| Formula | System | Theory | Remark | Energy change on moving the solute from a substitutional site in bulk Ru to the segregation site [eV] |
|---|---|---|---|---|
| Si at the Σ7 (0001) twist boundary in hexagonal close-packed Ru | substituting on the most compressed Ru site, one solute atom per 1.33 nm² | DFT (r2SCAN) | this method missed its lab check | -0.21 |